First-principles data

[DFT (r2SCAN)] TiRuRhAl (F-43m): length of lattice vector a = 6.048 Å
[DFT (r2SCAN)] AlIn7Ba2 (C222), Hg-on-In substitution (HgIn) (site 1 of 5), substitution level 1/21: length of lattice vector a = 6.956 Å, lattice constant b = 6.990 Å, c = 12.04 Å, average distance from the dopant site to its 4 nearest neighbors = 2.929 Å, ΔV_atom/V_atom = -0.483 %